Calculated properties

PBE0-D3(BJ)//ωB97X-D3(BJ) gives the gas-phase dissociative ionization e⁻ + Ru(allyl)I(CO)2 → RuI(CO)2⁺ + allyl + 2 e⁻ (remark: not checked against measurements) a thermochemical threshold at 0 K of 10.78 eV.
RPBE on r2SCAN+rVV10 geometries gives one Ga atom on free-standing pristine monolayer 1T-HfSe2 (remark: the same calculation in r2SCAN+rVV10 missed its lab check; may not be converged) an E_TS (through-sheet penetration, free atom = 0) of 1.62 eV.
PBEsol on HSE06 geometries predicts that a defect pair of a substitutional N impurity at the O site and a substitutional F impurity at the O site in baddeleyite-type HfO2 (q = -1, S = 1/2, 4-fold and 3-fold coordinated O sites with mean Hf–O distances of 2.20 and 2.08 Å, approximate C1 symmetry) has a total fluorine spin population of 0.01 electrons, a total hafnium spin population of 0.63 electrons, a total nitrogen spin population of 0.00 electrons and a total oxygen spin population of 0.36 electrons.
PBEsol (partly with r2SCAN force constants) + T-matrix and Boltzmann transport predicts that a substitutional Mg impurity in diamond (C) (charge state +1, 3 unpaired electrons, free-carrier scattering neglected, defect concentration 1 × 10²⁰ cm⁻³) (remark: the same calculation in r2SCAN missed its lab check on dopants that give free carriers; leaves out scattering by the defect's spin or reorientation; from a small supercell, whose images affect the defect strongly) has a mean phonon-defect scattering rate τ⁻¹ at a frequency of 4 THz of 1.8 ns⁻¹, a mean phonon-defect scattering rate τ⁻¹ at a frequency of 6 THz of 260 ns⁻¹, a mean phonon-defect scattering rate τ⁻¹ at a frequency of 8 THz of 110 ns⁻¹, a mean phonon-defect scattering rate τ⁻¹ at a frequency of 12 THz of 59 ns⁻¹, a mean phonon-defect scattering rate τ⁻¹ at a frequency of 16 THz of 130 ns⁻¹ and a mean phonon-defect scattering rate τ⁻¹ at a frequency of 24 THz of 110 ns⁻¹.